formula, case, functional, remark, result
Si(110) with adsorbed H covering the rest of the surface, "band of the Si-H stretch of SiH bonded to Ge and two Si (one mode per cell) at the reacting site after the step Cl* + H* → HCl(g) (at two bonded surface atoms (Si-Cl and Ge-H)), in-plane cell area of 1.3 nm²", r²SCAN+rVV10, the product may have lower forms, harmonic wavenumber 2130 cm-1; anharmonic wavenumber (Morse estimate) 2049 cm-1; harmonic wavenumber with D in place of H 1531 cm-1
α-quartz silica, "As_Si-C_O, charge 0, C1 symmetry, local vibrational mode: the 2nd highest of 2, an asymmetric Si-C-As stretch, in a phonon gap", HSE06 at r²SCAN's lattice, "its lab check passed, but had no case like this; may lie within the host's longitudinal optical band", harmonic wavenumber 920 cm-1